crystal	symmetry	case	theory	remark	result
SiH3(NMe2) adsorbed on diamond(100)-(2×1), with one H on each dimer atom	-	molecular adsorption, coverage 0.99 nm⁻²	HSE06-D3//r2SCAN+rVV10	not checked against measurements	adsorption energy (negative if bound) -0.43 eV
gaseous TaCl4	-	name: tantalum tetrachloride	PBE0-D3(BJ)//ωB97X-D3(BJ)	not checked against measurements	vertical ionization energy 7.63 eV; adiabatic ionization energy 7.13 eV; vertical electron affinity 1.56 eV
amorphous HfO2 film surface with an areal OH density of 6.7/nm²	-	reaction [C6H13S]* + Hf(NMe2)4 → NMe2* + [C6H13S]Hf(NMe2)3 (Hf(NMe2)4 = tetrakis(dimethylamido)hafnium) at a full inhibitor layer of hexanethiol (bound by HexSH + OH* → C6H13S* + H2O; 4.2 per nm²), less one molecule per cell,, cell footprint 1.19 nm², gas pressure set to 10 Pa	transition-state theory on HSE06-D3(BJ)//r2SCAN+rVV10	not checked against measurements; from a constrained structure, not a true saddle; in the adsorbed product the ligand only bridges to the surface; one patch of a glass that a learned potential made; the constraint may raise the top; the separated products may be too high; with estimated vibrations	log10 of the net rate per site in s⁻¹, ignoring competing reactions (150 °C) -10.4; log10 of the net rate per site in s⁻¹, ignoring competing reactions (250 °C) -9.5; log10 of the net rate per site in s⁻¹, ignoring competing reactions (350 °C) -8.9
Zr-doped tetragonal HfO2 (P42/nmc) with 75% of the cation sites substituted	-	zero external stress, random alloy modelled by one Zr24Hf8O64 SQS	DFT-r2SCAN	-	shortest edge of the pseudocubic cell 5.084 Å; middle edge of the pseudocubic cell 5.084 Å; longest edge of the pseudocubic cell 5.220 Å
neutral Sc atom interacting with a neutral Sb atom in vacuum	-	lowest electronic state found, relative to the separated-atom limit	scalar-relativistic PBE0	not checked against measurements	interaction energy (2 Å apart) 1.152 eV; interaction energy (2.2 Å apart) -1.073 eV; interaction energy (2.4 Å apart) -1.790 eV
low-density amorphous InGaZnO4 (mass density 5.24 g/cm³) containing an H_i defect	-	168-atom cell, configuration 2	HISS	a learned potential made the glass; not checked against measurements	transition level below conduction band (+1/-1, between each charge's most stable site, counting only the hydride at -1) -0.40 eV; transition level below conduction band (+1/-1, between each charge's most stable site) -0.04 eV
one Nb atom filling a single Sc vacancy 2.6 Å beneath the Al/Sc-terminated (111) facet of Al3Sc	-	-	RPBE on rescaled rev-vdW-DF2 geometries	the same calculation in rev-vdW-DF2 missed its lab check on pure metals	substitution energy (Nb taken from solid Nb, Sc returned to solid Sc) 0.28 eV; segregation energy (from the like site 4.9 Å deep, negative if this site is favored) -0.19 eV
layered hexagonal GaN alloyed with Lu (8.33% of the cation sublattice), flat layers imposed	-	lattice-matched in plane to wurtzite (0001), biaxially strained by -3%, one SQS supercell (Ga44Lu4N48)	DFT (LDA)	not checked against measurements	lattice constant a 3.099 Å; lattice constant c 5.831 Å
clean AlN(10-10) surface	-	ordered monolayer of the thiol C8H18S (R-SH → RS* + H*, R = octyl, H* on a surface anion), areal density 3.24 nm⁻², 1-molecule supercell	rev-vdW-DF2	-	number of gauche bonds in the tails 0 per cell; mean number of bonds to the surface 2 per molecule; mean bond length from the molecule's S to the surface's Al 2.47 Å
oxygen vacancy near the a-HfO2/a-InGa3Zn2O8 interface	-	2.0 Å into the amorphous HfO2 from interface 1, total charge +2, reaction: H in the O vacancy + H on a nearby anion → the vacancy + H2	r2SCAN + transition-state theory with a kT/h prefactor	one path at one site in one model; not checked against measurements	log10 of the zero-point-corrected forward rate per second (at 125 °C) 5.6; log10 of the zero-point-corrected forward rate per second (at 400 °C) 8.8; log10 of the zero-point-corrected reverse rate per second (at 125 °C) 7.4; log10 of the zero-point-corrected reverse rate per second (at 400 °C) 9.9
polar orthorhombic (Pca21) Hf0.5Zr0.5O2 with La on 6.25% of the cation sites and compensating vacancies on 1.56% of the O sites	-	(001) film at 0% biaxial strain, one quasi-random Hf15Zr15La2O63 cell, uniform polarization reversal through the tetragonal structure	DFT-PBEsol	the same calculation in r2SCAN+rVV10 missed its lab check; the tetragonal structure is distorted; real films switch at far lower fields	intrinsic coercive field from the path's steepest slope (forward) 10.5 MV/cm; intrinsic coercive field from the path's steepest slope (backward) 7.8 MV/cm
gas-phase ion-pair formation e⁻ + Ta(NtBu)F2 → TaF2⁻ + NtBu⁺ (rearranged) + e⁻	-	-	PBE0-D3(BJ)//ωB97X-D3(BJ)	not checked against measurements; a ground state's spin is unsure	thermochemical threshold energy at 0 K 10.53 eV
gaseous CrOBr3⁺	-	singlet, cation of: tribromooxochromium	ωB97M-V//ωB97X-D3(BJ)	a ground state's spin is unsure	electronic energy of the triplet relative to the singlet 0.08 eV
the aqueous cleavage of the Si-O bond of Si(OH)3-OSn(OH)3 (a cluster model of a silicate of Sn) by H3PO4	-	3 further explicit waters, etchant at 1 mol/L, associative path	ωB97M-V/C-PCM//B3LYP-D4	this method missed its lab check; the metal has fewer neighbors than in many solids, so may react far more easily than its film; the metal may hold too few waters; forms with a further bridge, which can be much lower, were left out	Gibbs energy barrier at 25 °C (largest rise from the reactants or any minimum reached first) 52.0 kJ/mol; log10 of the Eyring rate per bond in s⁻¹ (25 °C, 1 mol/L of etchant) 3.7
amorphous In-Ga oxide (In:Ga = 1:1)	-	O atom (bonded to 2 In and 1 Ga; to 2 In and 2 Ga without the defect; 1.57 Å from the defect) at an O vacancy holding two H (charge +2; as one H on metal and a hydroxyl; the missing O was bonded to 1 In and 2 Ga; nearest metals In at 2.0 Å, Ga at 2.2 Å, Ga at 2.2 Å, Ga at 3.2 Å and In at 3.3 Å)	DFT-r2SCAN	not checked against measurements; a learned potential made the glass; the structure isn't a minimum in HSE06; without the cell's charged background, about 0.2 eV higher per unit of positive charge; with the core hole its sign may differ	initial-state O 1s binding-energy shift (relative to its element's mean in the defect-free film) 0.04 eV; initial-state O 1s binding-energy shift (relative to the same atom without the defect) -0.04 eV
amorphous oxide of Ga and Zn in the atomic ratio 1:1	-	Ga atom (bonded to 4 O; 3.63 Å from the defect) at interstitial H (charge -1; as H on metal; nearest metals Zn at 1.6 Å, Zn at 1.9 Å, Ga at 2.2 Å, Ga at 3.0 Å and Ga at 3.1 Å)	DFT-r2SCAN	such values missed their lab check; a learned potential made the glass; usually not the lowest form at this charge	quadrupole coupling C_Q of ⁷¹Ga -8.4 MHz; field-gradient asymmetry η 0.57
structurally rearranged OH-functionalized amorphous Al2O3 surface following OH-to-F ligand exchange at 3.6 nm⁻²	-	1.11 nm² supercell	r2SCAN+rVV10	a rebuilt layer, which a real surface needn't reach; one patch of a glass that a learned potential made	shift of the vacuum level from the unmodified surface (against the potential deep in the slab) 1.23 eV
neutral Ni atom interacting with a neutral Zr atom in vacuum	-	energies in the center-of-mass system, collision at zero impact parameter, lowest state found	scalar-relativistic CCSD(T)	not checked against measurements	distance of closest approach (at 1 eV) 1.642 Å; distance of closest approach (at 3 eV) 1.568 Å; distance of closest approach (at 10 eV) 1.421 Å; distance of closest approach (at 30 eV) 1.237 Å; distance of closest approach (at 300 eV) 0.799 Å; distance of closest approach (at 1000 eV) 0.600 Å
reactant complex (RC) of HfI4(g) + SiH3NHSiH3(g) → Hf(N(SiH3)2)I3(g) + HI(g)	-	singlet; second reactant: a molecular model of an imide bridge; surface modeled: silicon nitride	ωB97X-D3(BJ)	-	entropy at 298 K and 1 bar relative to the separated reactants -192.4 J/(mol K); Hf-Si distance (additional bond between the two reactants) 2.95 Å; Hf-Si Mayer bond order (additional bond between the two reactants) 0.22; Hf-H distance (additional bond between the two reactants) 2.32 Å; Hf-H Mayer bond order (additional bond between the two reactants) 0.18; total Hirshfeld charge on the first reactant's atoms -0.17 e
individual Ag atom on a free-standing 1H-MoS2 membrane with a single-atom Mo vacancy	-	as adsorbed	r2SCAN+rVV10	-	Bader charge of Ag 0.44 e; Hirshfeld moment of Ag 0.07 μB; net spin moment 1 μB; shortest Ag-S distance 2.46 Å; shortest Ag-Mo distance 3.08 Å
electron-attachment-induced OH loss from gas-phase RhF(OH) giving RhF⁻	-	-	ωB97M-V//ωB97X-D3(BJ)	not checked against measurements; a ground state's spin is unsure	thermochemical threshold energy at 0 K 2.21 eV
an O vacancy near the interface of monoclinic ZrO2(001) on amorphous SiO2	-	5.9 Å into the monoclinic ZrO2 from interface 1, at a site bonded to 3 Zr	DFT-HSE06	one site in one model	net spin moment (charge state +1) 1 μB; shortest distance across the vacancy, Zr-Zr (charge state +1) 3.43 Å; largest Hirshfeld spin of one atom, on Zr (charge state +1) 0.31 μB
amorphous oxide of Ga and Zn in the atomic ratio 1:2	-	Zn atom (neighbours O at 1.93, 1.95 and 2.00 Å; H at 1.69 Å; nearest metal Zn at 3.02 Å; 1.69 Å from the defect) at interstitial H (charge 0; as H on metal; nearest metals Zn at 1.6 Å, Zn at 1.7 Å, Ga at 2.6 Å, Zn at 2.7 Å and Zn at 2.9 Å)	DFT-r2SCAN	a learned potential made the glass; the structure isn't a minimum in HSE06; this form is never the stable one in HSE06	net s spin on the atom (in its PAW sphere) -0.004 electrons; net p spin on the atom (in its PAW sphere) 0.003 electrons; net d spin on the atom (in its PAW sphere) 0.042 electrons
tantalum phosphide	I41md	freestanding [100]-oriented nanowire, 0.98 nm in diameter,, wire stoichiometry Ta8P8, 16 atoms in the 1D unit cell	PBEsol on rescaled r2SCAN geometries	-	largest atomic magnetic moment 0.28 μB; lowest atomic magnetic moment (negative if opposed to the largest) -0.01 μB; net sum of the atomic magnetic moments (per 16-atom cell) 0.48 μB